Compound	System	Functional	Remark	Result
HNMe2 adsorbed on a free monolayer of h-BN	molecularly adsorbed at 0.74 per nm²	RPBE-D3//r2SCAN+rVV10	not checked against measurements	adsorbate binding energy E$_b$ (more negative = stronger binding) -0.28 eV
AlCl₃ adsorbate on Si–H-functionalized α-cristobalite SiO₂(101) (Si–H: 4.9 nm⁻²)	undissociated, 0.61 molecules/nm²	RPA+rSE@PBEsol//r2SCAN+rVV10	not checked against measurements; counts from the monomer, though the vapour can be largely dimers	adsorbate binding energy E$_b$ (more negative = stronger binding) -0.93 eV
NH$_3$ on the clean rutile SnO$_2$(110) surface	molecularly adsorbed at 0.78 per nm²	ωB97M-V//r2SCAN+rVV10	depends on the slab's thickness	adsorbate binding energy E$_b$ (more negative = stronger binding) -2.01 eV
EtOH adsorbed on bare β-Ga2O3(010)	coverage 0.73 per nm², intact	HSE06-D3//r2SCAN+rVV10	the surface is metastable, as it has a lower form	adsorbate binding energy E$_b$ (more negative = stronger binding) -1.92 eV
chd adsorbed on Mo(110) precovered with 10.7 H per nm²	1.12 nm² cell, chd: 1,3-cyclohexadiene	rev-vdW-DF2	this method missed its lab check on clean surfaces	adsorption energy ΔE$_{ads}$ (exothermic negative) -2.32 eV; ΔΔE_ads vs. clean surface (positive = weaker binding) 0.35 eV
adsorbed SiClF$_3$ on Si-terminated C54-TiSi$_2$(111)	-	optB88-vdW//rev-vdW-DF2	the same calculation in rev-vdW-DF2 missed its lab check	adsorption energy ΔE$_{ads}$ (exothermic negative) -0.34 eV; ΔE$_{form}$ (ref. HF(g), SiH$_4$(g), HCl(g), H$_2$(g)) -5.16 eV
PCl$_3$ adsorbate on a bare m-ZrO$_2$(-111) slab	molecularly adsorbed at 0.75 per nm²	ωB97M-V//r2SCAN+rVV10	not checked against measurements; at best metastable, as a reacted form is lower in r2SCAN+rVV10	adsorbate binding energy E$_b$ (more negative = stronger binding) -1.06 eV
Al(CH$_3$CH(CH$_2$)CH$_3$)3 surface species on the Al-terminated (110) facet of Al$_3$Ta	-	RPBE//rev-vdW-DF2	the same calculation in rev-vdW-DF2 missed its lab check; some starts fell apart, so it may be short-lived	adsorption energy ΔE$_{ads}$ (exothermic negative) 0.48 eV; E$_{form}$ (ref. Al(s), CH$_4$(g), H$_2$(g)) 10.13 eV
RuCp2 adsorbed on bare Si0.5Ge0.5(100), with buckled dimers (p(2×2))	molecularly adsorbed at 0.82 per nm²	HSE06-D3//r2SCAN+rVV10	the same calculation in r2SCAN+rVV10 missed its lab check; partly dissociated, with a bond stretched by over 18%; one random arrangement of the alloy	adsorbate binding energy E$_b$ (more negative = stronger binding) -1.82 eV
PH3 adsorbed on bare Rh(111)	coverage 1.01 per nm², intact	rev-vdW-DF2	the same calculation in r2SCAN+rVV10 missed its lab check; at best metastable, as a reacted form is lower in r2SCAN+rVV10	adsorbate binding energy E$_b$ (more negative = stronger binding) -1.72 eV
C2H5 adsorbed on hydroxylated α-Al2O3(0001), with 15.3 bridging OH per nm²	coverage 0.73 per nm², intact	r2SCAN+rVV10	not checked against measurements	adsorbate binding energy E$_b$ (more negative = stronger binding) -0.30 eV
Ru(EtCp)2 adsorbed on a free sheet of graphene	coverage 0.77 per nm², intact	RPBE-D3//r2SCAN+rVV10	not checked against measurements	adsorbate binding energy E$_b$ (more negative = stronger binding) -0.66 eV
PH3 adsorbed on Cu(111)	-	RPBE//rev-vdW-DF2	the same calculation in rev-vdW-DF2 missed its lab check	adsorption energy ΔE$_{ads}$ (exothermic negative) -0.26 eV
N$_2$O adsorbate on a bare m-HfO$_2$(-111) slab	molecularly adsorbed at 0.76 per nm²	r2SCAN+rVV10	-	adsorbate binding energy E$_b$ (more negative = stronger binding) -0.57 eV
HCHO adsorbed on bare Ru(0001)	coverage 0.99 per nm², intact	r2SCAN+rVV10	this method missed its lab check	adsorbate binding energy E$_b$ (more negative = stronger binding) -1.59 eV
Al(C$_2$H$_5$)$_2$F on Al/Ir-terminated IrAl(110)	-	rev-vdW-DF2	this method missed its lab check	adsorption energy ΔE$_{ads}$ (exothermic negative) -2.26 eV; ΔE$_f$ [Al(s), CH$_4$(g), HF(g), H$_2$(g) reference] -0.75 eV